Simulation summary

ωB97M-V//ωB97X-D3(BJ) run on gas-phase ligand-exchange reaction TaI5 + SiH2Cl2 → TaClI4 + SiH2ClI (remark: not checked against measurements) finished: Δ‡H at 298 K (singlet PES, referenced to separated reactants) = 66.3 kJ mol⁻¹
r2SCAN-D4//PBE0-D3(BJ) run on gas-phase reaction AsH2Cl → AsH + HCl (remark: not checked against measurements; the products need a change of spin) finished: one-step enthalpic barrier at 298 K = 215.5 kJ mol⁻¹
PBE0-D3(BJ) run on gas-phase reaction Zr(OtBu)4 + H2O → Zr(OH)(OtBu)3 + tBuOH (remark: not checked against measurements; the saddle lies below the separated products; the reactants first form a complex; the barrier from the reactants' complex may be much higher) finished: HTS − ΣH(separated reactants) at 298 K, one step = -13.1 kJ mol⁻¹, ΔS_act at 298 K, 1 bar (one step, reactants at infinite separation) = -203 J/(mol K)
ωB97M-V//ωB97X-D3(BJ) run on the gas-phase ligand exchange MoO2I2 + Zn(C2H5)2 → MoO2(C2H5)I + Zn(C2H5)I (remark: not checked against measurements) finished: Δ‡H at 298 K (singlet PES, referenced to separated reactants) = 4.8 kJ mol⁻¹
ωB97M(2)//PBE0-D3(BJ) run on the gas-phase reaction WMe6 + H2O → WMe5(OH) + CH4 (remark: not checked against measurements; the barrier from the reactants' complex may be much higher) finished: HTS − ΣH(separated reactants) at 298 K, one step = 36.9 kJ mol⁻¹
PW6B95-D3(BJ)//ωB97X-D3(BJ) run on gas-phase ligand-exchange pathway from SiH3N(CH3)2 + Zn(C2H5)2 to SiH2(CH2CH3)(N(CH3)2) + ZnH(C2H5) (remark: not checked against measurements) finished: Δ‡H at 298 K (singlet PES, referenced to separated reactants) = 76.8 kJ mol⁻¹
ωB97M-V//PBE0-D3(BJ) run on gas-phase reaction AlH2Br → AlH + HBr (remark: not checked against measurements) finished: one-step enthalpic barrier at 298 K = 282.7 kJ mol⁻¹, single-step Gibbs free energy barrier at 298 K and 1 bar = 279 kJ mol⁻¹, single-step Gibbs free energy barrier at 500 K and 1 bar = 277 kJ mol⁻¹, single-step Gibbs free energy barrier at 700 K and 1 bar = 275 kJ mol⁻¹
PBE0-D3(BJ) run on the gas-phase reaction Al(CH3CH(CH2)CH3)2F → Al(CH3CH(CH2)CH3)(CH3)F + CH3CHCH2 (remark: the same calculation in ωB97M-V missed its lab check on main-group barriers) finished: enthalpy barrier at 298 K for one step = 144.5 kJ mol⁻¹, activation entropy ΔS‡ at 298 K, 1 bar, one step = -14 J/(mol K)
r2SCAN-D4//PBE0-D3(BJ) run on gas-phase reaction Al(N(CH3)2)2(dmap) → AlH(N(CH3)2)(dmap) + CH3NCH2, dmap: 1-dimethylamino-2-propoxide (remark: the same calculation in ωB97M-V missed its lab check on main-group barriers) finished: enthalpy barrier at 298 K for one step = 197.6 kJ mol⁻¹
r2SCAN-D4//PBE0-D3(BJ) run on the gas-phase reaction Zr(OEt)4 + H2S → Zr(OEt)3(SH) + EtOH (remark: not checked against measurements; the saddle lies below the separated products; the barrier from the reactants' complex may be much higher) finished: HTS − ΣH(separated reactants) at 298 K, one step = -4.9 kJ mol⁻¹
r2SCAN-D4//ωB97M-V run on gas-phase reaction Si2H6 → SiH4 + SiH2 (remark: the same calculation in ωB97M-V missed its lab check on main-group barriers; the saddle lies below the separated products) finished: enthalpy barrier at 298 K for one step = 170.3 kJ mol⁻¹
CCSD(T)//PBE0-D3(BJ) run on gas-phase reaction GeH3(OEt) → GeH4 + MeCHO (remark: not checked against measurements) finished: one-step enthalpic barrier at 298 K = 273.5 kJ mol⁻¹
CCSD(T)//ωB97M-V run on the gas-phase reaction TiCl3(StBu) → TiCl3(SH) + Me2C=CH2 (remark: not checked against measurements; a lower saddle may have been missed) finished: one-step enthalpic barrier at 298 K = 154.9 kJ mol⁻¹
CCSD(T)//PBE0-D3(BJ) run on gas-phase reaction Rh(hfac)(C2H4)2 + H2 → RhH(C2H4)2 + Hhfac, hfac: hexafluoroacetylacetonato (remark: not checked against measurements; the saddle lies below the separated products; oxidative addition wasn't searched) finished: HTS − ΣH(separated reactants) at 298 K, one step = 120.9 kJ mol⁻¹
r2SCAN-D4//PBE0-D3(BJ) run on gas-phase reaction AlH2(OtBu) → AlH + tBuOH (remark: not checked against measurements) finished: one-step enthalpic barrier at 298 K = 276.7 kJ mol⁻¹
ωB97M-V//ωB97X-D3(BJ) run on gas-phase reaction Hf(CH3O)(MeCp)2(CH3) + SiH3OH → Hf(OSiH3)(CH3O)(MeCp)(CH3) + MeCpH, second reactant: a molecular model of a lone silanol, in its smallest model; surface modeled: silica; MeCpH: 1-methylcyclopentadiene (remark: not checked against measurements) finished: Δ‡H at 298 K (singlet PES, referenced to separated reactants) = 52.3 kJ mol⁻¹